DD-PBE0 on HSE06 geometries predicts that aluminum-site beryllium adjacent to aluminum-site hafnium (BeAl–HfAl) in AlN (charge -1, spin 1/2, about C1 symmetry, nucleus: Al with 4 N at 1.87 to 1.90 Å, 3.35 Å from the atom with the most spin) has an aluminum-27 nuclear quadrupole coupling eQV_zz/h of 2.51 MHz and a Voronoi spin population of the atom of 0.013 electrons.

HSE06 predicts that aluminum-site germanium adjacent to aluminum-site hafnium (GeAl–HfAl) in sapphire (Al2O3) (charge +1, spin 1/2, about C3 symmetry, nucleus: Al with 6 O at 1.83 to 2.05 Å, 2.92 Å from the atom with the most spin, mean of 3 alike) (remark: this charge is never the stable one; the sign means little, as η is near 1) has an aluminum-27 nuclear quadrupole coupling eQV_zz/h of 3.42 MHz and an asymmetry of the EFG tensor of 0.97.